Simulation summary

| crystal | space group | case | functional | remark | conduction-band effective mass [m0] | experiment |
|---|---|---|---|---|---|---|
| HfSnMg₂O₆ | R3 | - | LAK | - | 0.43 | - |
| alpha-GaPO4 | P3121 | -1% uniaxial strain along [11-20] | DFT (PBE) | - | 0.52 | - |
| BN | P63/mmc | +1% biaxial strain in the (0001) plane | GLLB-SC | - | 0.72 | - |
| WSnO₅ | Pm | under uniaxial strain of -3.6% in the [001] direction, other dimensions fixed | DFT (PBE) | doubtful | 0.53 | - |
| ordered In₀.₅Ga₀.₅S | P-6m2 | - | PBE+D3(BJ) | - | 0.16 | - |
| Ge2SbBiTe5 | P3m1 | - | rev-vdW-DF2 | - | 0.11 | - |
| AlGaO₃ | R-3 | uniaxial [0001] strain of +2.4% | DFT (PBE) | - | 0.31 | - |
| PbMgSSe | R3m | -0.8% (11-20) biaxial strain | DFT-LDA | - | 0.27 | - |
| ZnBaPF | P4/nmm | - | LAK | - | 0.27 | - |
| ordered Ba₀.₅Sr₀.₅ZrO₃ | P4/mmm | at p = 2 GPa | DFT (PBE) | - | 0.50 | - |
| RbSO2F | P21/m | +2% biaxial strain in the (001) plane, other dimensions held | DFT (PBEsol) | doubtful | 1.89 | - |
| ordered Cd₀.₅Zn₀.₅WO₄ | P2 | uniaxial [010] strain of +3% | DFT-LDA | - | 1.59 | - |
| Ge₆SiO₈ | P6₃mc | - | DFT (PBE) | doubtful | 0.61 | - |
| SnZrBa₂O₆ | Fm-3m | uniaxial [111] strain of +0.75% | DFT (PBE) | - | 0.46 | - |
| GaSe | - | nanosheet | SCAN | - | 0.17 | - |
| CrO | P4₂/mmc | +1.6% biaxial strain parallel to (001), zero out-of-plane strain | DFT (PBEsol) | - | 0.68 | - |
| Zn₂CdMg₃S₆ | P3m1 | lattice fixed to that of Mg₃CdZn₂Se₆ | DFT (PBE) | - | 0.18 | - |
| InS | - | nanosheet | PBEsol+D3(BJ) | - | 0.23 | - |
| ordered W₀.₇₅Mo₀.₂₅Se₂ | Imm2 | -2.25% biaxial strain parallel to (010), zero out-of-plane strain | DFT (PBE) | doubtful | 0.40 | - |
| Ge₂Sc₂Te₅ | P-3m1 | uniaxial [1-100] strain of +2% | DFT-LDA | - | 0.42 | - |
| YLuAl2O6 | P-3m1 | +1.6% biaxial strain in the (0001) plane | DFT (PBE) | doubtful | 0.29 | - |
| HfSi₂N₄ | P2₁/m | - | DFT (PBEsol) | doubtful | 0.95 | - |
| melilite-type MgSr₂Ge₂O₇ | - | uniaxial [001] strain of -0.5% | rSCAN | - | 0.42 | - |
| Zn4S3Se | Pm | - | DFT-LDA | - | 0.16 | - |
| ordered Ge₀.₁₂₅Si₀.₈₇₅ | Amm2 | +0.5% (100) biaxial strain | DFT (PBEsol) | - | 0.31 | - |
| ordered MgSn₀.₅Si₀.₅N₂ | C2 | +3.6% biaxial strain parallel to (001), zero out-of-plane strain | r2SCAN meta-GGA | - | 0.25 | - |
| ordered MoS₀.₅SeTe₀.₅ | P3m1 | +0.75% (0001) biaxial strain | PBE+D3(BJ) | - | 0.60 | - |
| TlInSeTe | Ima2 | +1% biaxial strain in the (010) plane | DFT (PBEsol) | - | 0.41 | - |
| TaPO5 | C2/c | on the lattice of VPO5 | WC | - | 0.86 | - |
| ordered Mg₀.₇₅Zn₀.₂₅F₂ | Cmmm | - | GLLB-SC | - | 0.70 | - |
| AlAgK₂Cl₆ | Fm-3m | -0.8% (001) biaxial strain | DFT (PBE) | - | 0.32 | - |
| rock-salt AgBr | Fm-3m | -1% (111) biaxial strain | GFN1-xTB (tight binding) | - | 0.60 | unstrained AgBr (Fm-3m): electron mass 0.289 m_e |